Computed values

## ScSi₂NbTe₈ (space group Cm, No. 8), neutral silicon monovacancy (next to 1 Nb and 3 Te), 36-atom cell, μi = μi(pure element)
GGA-PBEsol results
formation energy: 1.52 eV

## Li2TaNbO6 (space group Amm2), (010) surface, 13.3 Å film
LDA results
electron affinity: 4.73 eV